compound	symmetry	system	experiment	method	result
alpha-Si3N4	P31c	-0.75% biaxial strain in the (0001) plane	unstrained Si3N4 (α, P31c): a = 7.748, c = 5.617 Å (polycrystal, X-ray diffraction), density 3.2 g/cm³ (ceramic, hot pressed)	DFT (PBE)	lattice constant a 7.751 Å; unit-cell parameter c 5.684 Å; ρ 3.151 g cm⁻³; average nearest-neighbor distance ⟨d_NN⟩ 1.734 Å; min. N–1NN distance 1.729 Å; largest N–ligand distance in the first coordination shell 1.757 Å
Hf3Zr2N5	R-3m	+1.5% uniaxial strain along [010]	-	DFT (PBE)	lattice constant a 3.228 Å; unit-cell parameter c 39.32 Å; ρ 10.96 g cm⁻³; average nearest-neighbor distance ⟨d_NN⟩ 2.261 Å; min. Hf–1NN distance 2.243 Å; largest Hf–ligand distance in the first coordination shell 2.287 Å